{"formula": "SrPbHf₂O₆", "sg": "I4̄2m", "xc": "DFT (PBEsol)", "remark": "doubtful", "electron effective mass m* [m₀]": 0.45}
{"formula": "Ti₃Fe₃Sn₂", "sg": "P6̄m2", "xc": "DFT (PBEsol)", "mean density of states in a window of roughly ±0.2 eV centred on E_F [states/eV per atom]": 1.135, "spin polarization P close to the Fermi level [%]": 4.43, "maximum spin magnetic moment on a single atom [Bohr magnetons]": 1.986}
{"formula": "8H-ZnS", "sg": "P6₃mc", "measured": "ZnS (phase not stated): static permittivity 8.7 (polycrystal, static (0 Hz))", "xc": "DFT (PBEsol)", "total (electronic + ionic) dielectric constant": 9}
{"formula": "Ba₃AsPO₈", "sg": "R3m", "xc": "DFT (PBE)", "electron effective mass m* [m₀]": 0.51}
{"formula": "Au2AgIn2", "sg": "P3m1", "case": "at 2 GPa", "xc": "DFT-LDA", "remark": "doubtful", "mean density of states in a window of roughly ±0.2 eV centred on E_F [states/eV per atom]": 0.325}
{"formula": "CoCu₃", "sg": "Fm3̄m", "xc": "r2SCAN meta-GGA", "magnetization M [μB per atom]": 0.5}
{"formula": "BaSrAu₁₀", "sg": "P6/mmm", "case": "+0.8% uniaxial strain parallel to [0001]", "xc": "DFT (PBEsol)", "ρ [g/cm3]": 14.42, "average Poisson strain [%]": -0.295}
{"formula": "NbTaZr₂Si₄", "sg": "Pmmm", "xc": "DFT (PBEsol)", "V/N [Å^3/atom]": 16}
{"formula": "GaB₅N₄P₂", "sg": "P3m1", "xc": "PBE+D3(BJ)", "V/N [Å^3/atom]": 11}
{"formula": "Mg₅In", "sg": "P6̄2m", "case": "[0001] axis strained by +1.5%, remaining dimensions unchanged", "xc": "DFT (PBE)", "ΔE vs. the undeformed cell [meV per atom]": 0.997, "uniaxial stress σ (positive in tension) [GPa]": 0.784}
{"formula": "CsLaTi₂S₆", "sg": "P6̄m2", "case": "under 4.5 GPa pressure", "xc": "DFT (PBEsol)", "lattice constant a [angstrom]": 6.413, "c [angstrom]": 5.550, "ρ [g/cm3]": 4.704, "avg. NN distance r_NN [angstrom]": 2.545, "shortest S nearest-neighbour distance [angstrom]": 2.371, "longest S bond length in the first coordination shell [angstrom]": 2.393}
{"formula": "Ru₂Ir", "sg": "Immm", "xc": "optB88-vdW", "mean density of states in a window of roughly ±0.2 eV centred on E_F [states/eV per atom]": 1.013, "avg. Fermi velocity v_F [10⁵ m/s]": 5.781}
{"formula": "NbW₃Se₈", "sg": "Imm2", "case": "+1% (010) biaxial strain", "xc": "GFN1-xTB (tight binding)", "V/N [Å^3/atom]": 19}
{"formula": "Ga₃AlAs₄", "sg": "P3m1", "case": "+1.5% uniaxial strain parallel to [0001]", "xc": "GFN1-xTB (tight binding)", "V/N [Å^3/atom]": 24}
{"formula": "WMoO₂S₂", "sg": "P6̄m2", "case": "under 2 GPa pressure", "xc": "vdW-DF2", "computed electronic band gap [eV]": 0.0}
{"formula": "Sc₂O₂Se", "sg": "I4/mmm", "xc": "DFT-LDA", "c33 [GPa]": 200.8, "c44 [GPa]": 11.17}